Calculated properties

According to HSE06 on r2SCAN geometries, a Zn atom (bonded to 4 O; 3.52 Å from the defect) at an O vacancy with one H 2.3 Å away (charge -1; as H on metal; the missing O was bonded to 2 Ga and 1 Zn; the metals nearest to the vacant site are Ga at 1.6 Å, Ga at 1.8 Å, Zn at 2.5 Å, Zn at 2.9 Å and Zn at 3.3 Å) in amorphous GaZnO_x (Ga/Zn = 1/5) (remark: such values missed their lab check; a learned potential made the glass; metals trap two of the electrons, and in HSE06 such forms are almost never as stable as charge +1) has a C_Q(⁶⁷Zn) of 11.7 MHz.

At the r2SCAN meta-GGA level, a Zn atom (bonded to 4 O; 3.90 Å from the defect) at an O vacancy holding one H (charge +1; as H on metal; the missing O was bonded to 2 Ga and 1 Zn; nearest metals Ga at 1.5 Å, Ga at 2.1 Å, Zn at 2.3 Å, Ga at 3.3 Å and Ga at 3.4 Å) in amorphous GaZnO_x (Ga/Zn = 1/1) (remark: such values missed their lab check; a learned potential made the glass) shows a C_Q(⁶⁷Zn) of -22.2 MHz and a η (EFG) of 0.85.